hexagonal Zr5Bi3P (space group P6_3/mcm)
functional: r²SCAN
formation energy from the elements: -0.72 eV/atom

PtCuBe2 (space group Fm-3m)
functional: GGA-PBE
formation energy from the elements: -0.46 eV/atom

rhombohedral Tl2Sn2Po3 (space group R-3m)
functional: vdW-DF-cx
formation energy from the elements: -0.14 eV/atom

Tl2MgSe4 (space group I-4)
functional: r2SCAN+rVV10
formation energy from the elements: -0.56 eV/atom

trigonal BaHgAsH (space group P3m1)
functional: HSE06
formation energy from the elements: -0.64 eV/atom

orthorhombic NaCuS (space group Cmcm)
functional: r2SCAN+rVV10
formation energy from the elements: -0.73 eV/atom

orthorhombic BiInO4 (space group Cmmm)
functional: r²SCAN
formation energy from the elements: -1.30 eV/atom

elpasolite Cs2NaLuF6
functional: r²SCAN
formation energy from the elements: -3.59 eV/atom

inverse perovskite Sc3AlN
functional: r²SCAN
formation energy from the elements: -1.20 eV/atom

orthorhombic ScAlN2 (space group Pmc2_1)
functional: r²SCAN
formation energy from the elements: -1.72 eV/atom

orthorhombic K2TlPO4 (space group Imm2)
functional: HSE06
formation energy from the elements: -2.01 eV/atom

tetragonal LiScMg2Sn2 (space group P-4m2)
functional: r²SCAN
formation energy from the elements: -0.41 eV/atom